| formula | symmetry | case | method | substitution energy [eV] |
|---|---|---|---|---|
| Cs2MoBr6 (cesium molybdenum bromide) | Fm-3m | In-for-Mo substitution, 1 in every 4 substituted | r2SCAN+D3(BJ) | -0.7 |